DFT results

r2SCAN+rVV10 predicts that I₄MgRb₂ [I4/mmm] has a modulus of rigidity of 6 GPa and a Young modulus of 16 GPa. r2SCAN predicts that OSn₃Zr₅ [P6₃/mcm] has a modulus of rigidity of 67 GPa and a Young modulus of 172 GPa.